At the DFT-LDA level, cubic TiRuPtAl (space group #216) shows a lowest optical phonon at the zone centre (negative if imaginary) of 133.7 cm⁻¹. At the optB88-vdW level, AlB2-type MnB2 (space group P6/mmm) shows a net moment of 0.00 μB per atom. Experiment gives it a saturation moment per atom of 0.19 μB (per Mn atom, corrected for Mn3B4 impurity). According to DFT (PBEsol), monoclinic MoCu2 (space group #15) has a bulk modulus of 204 GPa. At the HSE06 hybrid DFT level, cubic MgHfIrAl (space group #216) shows an energy of formation of -0.78 eV per atom. According to r2SCAN meta-GGA, GeSbTe3 (space group R3m) has a calculated band gap of 0.00 eV. According to DFT (PBEsol), monoclinic KNa2TlBr3Cl (space group #6) (remark: doubtful) has a mean electron mass of 0.68 electron masses. At the rVV10 level, monoclinic LaSc2H3At6 (space group #8) (remark: doubtful) shows a mean electron mass of 1.21 electron masses. At the PBEsol+DMFT level, tetragonal Co4Ga3Ge (space group #123) (+1% strain along the [110] axis, no transverse cell relaxation) shows a largest lasting moment of a d shell in the paramagnet of 0.321 μB, a largest instantaneous moment of a d shell of 1.386 μB and a mass enhancement of the quasiparticles of 1.589. At the r2SCAN meta-GGA level, tetragonal ZrSi4C5 (space group #82) (same cell size and shape as TiSi4C5) shows a mean distance to the nearest neighbour of 1.890 Å and a mean distance from the Zr site to its 4 nearest neighbours of 2.141 Å. According to r2SCAN+rVV10, monoclinic AgBSe2 (space group #15) (remark: doubtful: it relaxed to a cell whose proportions differ from the given one's by over 8%) has a hole mass (harmonic mean over directions) of 0.604 m_e. At the CHGNet 0.3.0 (machine-learned potential) level, rhombohedral SrVO2 (space group #166) (remark: not the ground state) shows an elastic constant C44 of 65.38 GPa, a Poisson's ratio (Hill average) of 0.254, a longitudinal speed of sound in a polycrystal of 5.807 km/s, a transverse speed of sound in a polycrystal of 3.334 km/s and an elastic Debye temperature of 462.1 K. At the HISS+SOC level, monoclinic NaSnH (space group #11) shows a volume of 21.8 Å³ per atom. At the r2SCAN meta-GGA level, tetragonal PtAuAl4 (space group #123) shows a calculated band gap of 0.00 eV. According to B1WC, trigonal Ba3OS2 (space group #164) (under uniaxial strain of +0.8% in the [1-100] direction) has a calculated smallest direct gap of 3.170 eV. According to rigid-ion Morse (force field), Ruddlesden-Popper Ba2ZrO4 (space group #139) (under uniaxial strain of -1% in the [100] direction) has an energy relative to the unstrained cell of 1.363 meV/atom and a uniaxial stress, positive in tension of -2.600 GPa. According to DFT-LDA, orthorhombic MoAl (space group #51) (same cell size and shape as MoPt) has a density of states within about 0.2 eV of the Fermi level of 0.574 states/eV per atom and a mean Fermi velocity of 5.362 10⁵ m/s. At the r2SCAN0 level, tetragonal GeO (space group #87) shows a calculated band gap of 3.12 eV. At the DFT (PBEsol) level, orthorhombic Sn2Ge5C (space group #35) shows a longitudinal speed of sound in a polycrystal of 4.568 km/s, a transverse speed of sound in a polycrystal of 2.524 km/s and an elastic Debye temperature of 297.7 K. According to MVS, D03 Fe3Si (under uniaxial strain of -1.6% in the [001] direction) has a calculated band gap of 0.00 eV. In the lab, unstrained Fe3Si (Fm-3m) shows a band gap of 0 eV (metallic, no gap). According to MACE-MPA-0 (machine-learned potential), tetragonal LaScOTe2 (space group #129) has a bulk modulus of 51 GPa. At the MACE-MPA-0 (machine-learned potential) level, SrCaS2 (space group R-3m) shows an energy of formation of -2.15 eV per atom. At the DFT (PBEsol) level, tetragonal Al4CN2O (space group #121) (remark: without LO-TO splitting) shows a top optical phonon of 818 cm⁻¹. According to r2SCAN meta-GGA, triclinic Mg2ZnCd3Se4Te2 (space group #1) has a mean electron mass of 0.14 electron masses. According to MACE-MPA-0+D3(BJ) (machine-learned potential), trigonal ZnH2CdO2Cl2 (space group #156) has a bulk modulus of 41 GPa.